Task: estimate the r2SCAN-D4/SMD//B3LYP-D4 result for the aqueous cleavage of the Si-N bond of Si(NH2)3-NH2 (a cluster model of silicon nitride) by HF with acetic acid (3 further explicit waters, etchant at 1 mol/L, its parts already together, associative path) (remark: this method missed its lab check).
Answer: free energy of the pre-reaction complex with respect to the isolated reactants at 25 °C -22.3 kJ/mol, free energy of the Si–F bond-forming transition state TS1 relative to the isolated reactants at 25 °C -7.2 kJ/mol, ΔG of the first intermediate (adduct) vs. separated reactants at 25 °C -57.4 kJ/mol, G_rel of intermediate 2 (adduct, 25 °C, reference: reactants at infinite separation) -84.6 kJ/mol, G(INT3, adduct) − G(separated reactants) at 25 °C -54.0 kJ/mol and free energy of the adduct INT4 relative to the isolated reactants at 25 °C -69.5 kJ/mol

Q: What does ωB97M-V/C-PCM//B3LYP-D4 give for the aqueous oxidation of the Si-H bond of Si(GeH3)3-H (a cluster model of SiGe) by HO2⁻ (3 further explicit waters, etchant at 1 mol/L, multistep oxidation) (remark: this method missed its lab check)?
A: The free energy of the pre-reaction complex with respect to the isolated reactants at 25 °C is 31.5 kJ/mol, the free energy of the Si–O bond-forming transition state TS1 relative to the isolated reactants at 25 °C is 27.7 kJ/mol, the free energy of the adduct intermediate relative to the isolated reactants at 25 °C is 7.0 kJ/mol and the relative Gibbs energy of the post-reaction complex (25 °C, separated reactants as zero) is -409.8 kJ/mol.